Computed values

formula	space group	case	theory	result
beta-ZrNI	-	-0.5% biaxial strain in the (0001) plane	r2SCAN+rVV10	hole effective mass mh* harmonically averaged over directions 0.635 m0; strain energy per atom 0.809 meV atom⁻¹; average in-plane normal stress (+ tensile, − compressive) -1.115 GPa
In2NAs	P3m1, trigonal	-0.75% biaxial strain in the (0001) plane	PET-OMat-S (machine-learned potential)	volume 22.1 Å³ per atom
CaCrCl5	C2/c, monoclinic	spins alternating (001) planes	PBE	maximum local spin moment 3.043 μB
SnSi2	I-4m2, tetragonal	-2.25% biaxial strain in the (001) plane	PBEsol	strain along the (001) plane normal 1.942 %